First-principles data

Calculations on C on Si's site next to S on O's site in alpha-quartz SiO2 (space group P3221) (charge 0, C1 symmetry, local vibrational mode: the 3rd highest of 3, in a phonon gap) with HSE06 at r²SCAN's lattice (remark: its lab check passed, but had no case like this; may lie within the host's longitudinal optical band) yield a vibrational frequency in the harmonic approximation of 912 cm⁻¹.
With rev-vdW-DF2, we obtain for the band of the antisymmetric deformation of SnH3 bonded to Ge (2 modes per cell) at the reacting site after the step SnH4(g) → SnH3* + H* (at the two atoms of one dimer (bare Ge and bare Ge)) on otherwise H-covered Si(001)-2×1 (2.4 nm² cell) (remark: the product may have lower forms) an intensity-weighted band center in the harmonic approximation of 685 cm⁻¹.
Calculations on the band of the symmetric N-H stretch of hydrogen-bonded NH2 bonded to Si (one mode per cell) at the reacting site after the step Mo(CO)6 → Mo(CO)5* + CO on β-Si3N4(0001) with 6.0 NH2/nm² and 6.0 NH/nm² (1.5 nm² surface cell) with r²SCAN+rVV10 (remark: such values missed their lab check in r2SCAN+rVV10; the product may have lower forms) yield a vibrational frequency in the harmonic approximation of 3511 cm⁻¹ and a harmonic wavenumber after deuteration (H → D) of 2539 cm⁻¹.